DFT results

Q: What does PET-OMat-S (machine-learned potential) give for In4GaAs3Sb2 (#44) (ε_biax = +2.25% in the (010) plane)?
A: The energy relative to the unstrained cell is 7.047 meV/atom and the mean in-plane stress, positive in tension is 1.892 GPa.